Crystal & Theory & Remark & ΔE (vs. P31c phase) [meV/atom] \\
\hline
beta-Si$_3$N$_4$ & MACE-MPA-0+D3(BJ) (machine-learned potential) & - & -8.99 \\
γ-Ge$_3$N$_4$ & r²SCAN & doubtful & 99.66 \\